Computed values

At the r2SCAN+rVV10+SOC level, Sb<sub>Si</sub> in Al<sub>3</sub>IrHf<sub>3</sub>Si<sub>2</sub> in P31m, #157 (substituted fraction x = 1/6) shows a DOS near E<sub>F</sub> (about ±0.4 eV) of 0.546 states/eV per atom. According to PBEsol, a (0 1 0)-oriented Pd<sub>3</sub>Ti<sub>2</sub> surface in Cmcm, #63 (film 9.4 angstroms in thickness) has a DOS near E<sub>F</sub> (about ±0.4 eV) of 0.991 states/eV per atom. At the PBEsol level, Pd<sub>Ti</sub> (q = 0) (site 2 of 4) in Ni<sub>3</sub>PdTi<sub>8</sub> in P4/mmm, #123 (48-atom supercell) shows a DOS near E<sub>F</sub> (about ±0.4 eV) of 0.941 states/eV per atom, an electron spin polarization in an energy window around E<sub>F</sub> of -0.06 %, a total magnetization of the cell of 1.51 Bohr magnetons and a largest local magnetic moment (spin contribution) of 0.182 Bohr magnetons. At the LDA level, HfKCl<sub>3</sub> in P6<sub>3</sub>/mmc, #194 (remark: doubtful) shows a DOS near E<sub>F</sub> (about ±0.4 eV) of 0.339 states/eV per atom.